First-principles data

When a neutral Ca vacancy (VCa) in CaCu3O4 (space group Pm-3n) (periodic cell with 32 atoms) is calculated with optPBE-vdW, the density of states within about 0.4 eV of the Fermi level is 0.422 states/eV per atom.
When RuPt2Al4 (space group R-3m) is calculated with PBEsol+DMFT, the largest lasting moment of a d shell in the paramagnet is 0.050 μB, the largest instantaneous moment of a d shell is 1.370 μB and the mass enhancement of the quasiparticles is 1.053.
We ran HSE06 on a Ta-for-Ag substitution (TaAg) in AgAlO2 (space group Pna2_1) (on 1 of 8 sublattice sites) (remark: doubtful: it includes the strain energy of another functional's geometry) and found that its substitution energy is 1.29 eV.
We ran PBEsol on the (110) surface of ScMnRh2 (space group Fm-3m) (4.4 Å film) (remark: doubtful) and found that its spin polarisation near the Fermi level is 30.28 %.
When Cs2Pd2CoS4 (space group Fmmm) is calculated with r2SCAN, the lattice constant a is 6.329 Å, the lattice constant b is 10.23 Å and the lattice constant c is 14.66 Å.
We ran HSE12s on neutral interstitial Sn (Sn_i) in ordered SnS1.5Te0.5 (space group P3m1) (periodic cell with 24 atoms) and found that its density of states within about 0.4 eV of the Fermi level is 0.248 states/eV per atom.
We ran LDA on the Sc3BiS6 (010) surface (space group P2_1/m) (7.5-Å-thick slab) and found that its calculated band gap is 1.39 eV.
When Sc4ZrTaCo6 (space group I4/mmm) is calculated with MACE-MPA-0 (machine-learned potential), the energy of formation is -0.32 eV/atom.